DFT results

Compound	Symmetry	System	Theory	Remark	Result
LaAgZnIn	F-43m, cubic	-	PBEsol+D3(BJ)	-	DOS near EF (about ±0.2 eV) 0.416 states/eV per atom; average Fermi velocity 7.646 10⁵ m/s
Pb5C4Ge	Cm, monoclinic	-	LDA	-	DOS near EF (about ±0.2 eV) 0.089 states/eV per atom
CaTi2Ir2	I4/mmm, tetragonal	-	PBEsol	-	DOS near EF (about ±0.2 eV) 0.817 states/eV per atom; isotropic shear modulus μ (Hill approximation) 36.09 GPa; Hill Young's modulus EH 99.61 GPa; elastic stiffness constant C11 162.6 GPa; elastic stiffness constant C12 128.2 GPa; elastic stiffness constant C13 112.2 GPa
Ba2AuCu2	R-3m	on the lattice of Ba2RhCu2	r2SCAN	-	DOS near EF (about ±0.2 eV) 0.667 states/eV per atom; free-carrier plasma energy averaged over all directions 3.007 eV; in-plane Drude plasma frequency 3.362 eV; intraband plasma frequency ωp (E ∥ c) 2.126 eV; orientation-averaged ρλ product 24.11 10⁻¹⁶ Ω m²; (ρλ)_ab 20.92 10⁻¹⁶ Ω m²
Sr2N2Cl	C2/c, monoclinic	on the lattice of Ba2N2Cl	HSE06	doubtful: a missing or small moment may come from starting with too little spin, or none	DOS near EF (about ±0.2 eV) 0.159 states/eV per atom
YSnN2	R-3m	-	HSE06	-	DOS near EF (about ±0.2 eV) 0.701 states/eV per atom; average Fermi velocity 2.926 10⁵ m/s; isotropic shear modulus μ (Hill approximation) 68.62 GPa; Hill Young's modulus EH 177.6 GPa; elastic stiffness constant C11 241.4 GPa; elastic stiffness constant C12 72.34 GPa
Y3Zr	Pmm2, orthorhombic	-	HISS+SOC	-	DOS near EF (about ±0.2 eV) 1.255 states/eV per atom; average Fermi velocity 2.826 10⁵ m/s
LaZn3Al	I4mm, tetragonal	-	LDA	-	DOS near EF (about ±0.2 eV) 0.454 states/eV per atom
VIrPd	P63/mmc	-	PBEsol	-	DOS near EF (about ±0.2 eV) 1.190 states/eV per atom; isotropic shear modulus μ (Hill approximation) 86.87 GPa; Hill Young's modulus EH 235.5 GPa; elastic stiffness constant C11 425.9 GPa; elastic stiffness constant C12 258.7 GPa; elastic stiffness constant C13 138.2 GPa
CoGaGe	F-43m, cubic	-	HSE06	-	DOS near EF (about ±0.2 eV) 0.439 states/eV per atom; average Fermi velocity 8.696 10⁵ m/s; isotropic shear modulus μ (Hill approximation) 45.20 GPa; Hill Young's modulus EH 122.7 GPa; elastic stiffness constant C11 197.0 GPa; elastic stiffness constant C12 116.3 GPa
MgHg2SSe2	Immm	on the lattice of MgCd2SSe2	PBEsol	-	DOS near EF (about ±0.2 eV) 0.317 states/eV per atom
Hf3TiIr4	Imm2, orthorhombic	-	HSE06	-	DOS near EF (about ±0.2 eV) 0.334 states/eV per atom
Ba2YZrO6	C2/m, monoclinic	+2.4% biaxial strain in the (001) plane	r2SCAN	-	DOS near EF (about ±0.2 eV) 0.970 states/eV per atom; strain energy 10.67 meV/atom; mean biaxial stress (tension positive) 4.528 GPa
NiCo2In3	P4/mmm, tetragonal	-	HSE06	-	DOS near EF (about ±0.2 eV) 0.256 states/eV per atom; spin polarization around the Fermi energy -23.11 %; maximum atom-resolved spin moment 1.899 Bohr magnetons
Pt7Ni2	P-31m	+0.8% biaxial strain in the (11-20) plane	HSE06	-	DOS near EF (about ±0.2 eV) 0.506 states/eV per atom; spin polarization around the Fermi energy -10.95 %; maximum atom-resolved spin moment 1.492 Bohr magnetons; strain energy 1.890 meV/atom; mean biaxial stress (tension positive) 2.675 GPa
alpha-titanium	-	-1.2% biaxial strain in the (10-10) plane	vdW-DF	-	DOS near EF (about ±0.2 eV) 1.189 states/eV per atom; average Fermi velocity 2.620 10⁵ m/s; strain energy 3.128 meV/atom; mean biaxial stress (tension positive) -2.152 GPa
MgPtPd2	P4/mmm, tetragonal	+1% biaxial strain in the (001) plane	PBEsol	-	DOS near EF (about ±0.2 eV) 0.991 states/eV per atom; average Fermi velocity 3.687 10⁵ m/s; strain energy 1.095 meV/atom; mean biaxial stress (tension positive) 1.157 GPa
Sc2Co4BCSi2	Amm2	-	WC	-	DOS near EF (about ±0.2 eV) 0.447 states/eV per atom
Ba2HfTiRh2As4	C222, orthorhombic	-	mBEEF	-	DOS near EF (about ±0.2 eV) 0.388 states/eV per atom
SrRh2B2N	I4/mmm, tetragonal	at 2.5 GPa	HSE06	-	DOS near EF (about ±0.2 eV) 0.135 states/eV per atom
CSi7	Amm2	-	GFN1-xTB (tight binding)	-	DOS near EF (about ±0.2 eV) 0.145 states/eV per atom
LaHf2Al4	I4/mmm	-	optB88-vdW	-	DOS near EF (about ±0.2 eV) 0.891 states/eV per atom
Zr2AuCu	I4/mmm, tetragonal	-	PBEsol	-	DOS near EF (about ±0.2 eV) 1.000 states/eV per atom; average Fermi velocity 4.899 10⁵ m/s; isotropic shear modulus μ (Hill approximation) 30.45 GPa; Hill Young's modulus EH 84.81 GPa; elastic stiffness constant C11 158.1 GPa; elastic stiffness constant C12 96.64 GPa
CoNiCu2	I-4m2	-	PBEsol	-	DOS near EF (about ±0.2 eV) 1.226 states/eV per atom; average Fermi velocity 2.134 10⁵ m/s; spin polarization around the Fermi energy -72.17 %; isotropic shear modulus μ (Hill approximation) 77.46 GPa; Hill Young's modulus EH 205.6 GPa; elastic stiffness constant C11 252.1 GPa
La2BiSb	P4/mmm	-	LDA	-	DOS near EF (about ±0.2 eV) 0.139 states/eV per atom
Nb3P2	P4/mbm	-	HSE06	-	DOS near EF (about ±0.2 eV) 0.512 states/eV per atom
NbFe2	I4/mmm, tetragonal	-	PBEsol+SOC	-	DOS near EF (about ±0.2 eV) 0.648 states/eV per atom; maximum atom-resolved spin moment 1.986 Bohr magnetons; maximum absolute m_orb over all atomic sites 0.047 Bohr magnetons
InTiAl2Sb4	I-4, tetragonal	-	r2SCAN+SOC	doubtful	DOS near EF (about ±0.2 eV) 0.228 states/eV per atom
FeZn	Pm-3m, cubic	-	mTASK	-	DOS near EF (about ±0.2 eV) 0.440 states/eV per atom; average Fermi velocity 6.456 10⁵ m/s; spin polarization around the Fermi energy -49.47 %; maximum atom-resolved spin moment 3.038 Bohr magnetons
CoNiAgIr	Pmm2, orthorhombic	+1% uniaxial strain along [010]	PBEsol	-	DOS near EF (about ±0.2 eV) 1.372 states/eV per atom; average Fermi velocity 2.115 10⁵ m/s; spin polarization around the Fermi energy -40.06 %; maximum atom-resolved spin moment 1.669 Bohr magnetons; strain energy 0.970 meV/atom; uniaxial stress (+ tensile, − compressive) 2.694 GPa
Heusler YCu2In	Fm-3m	-	rSCAN	-	DOS near EF (about ±0.2 eV) 0.324 states/eV per atom; average Fermi velocity 7.140 10⁵ m/s
Sc2ZrMg	Pmmm, orthorhombic	-	PBEsol	doubtful: the average over energy may be far from the value at the Fermi level itself, and can even change the other way	DOS near EF (about ±0.2 eV) 1.538 states/eV per atom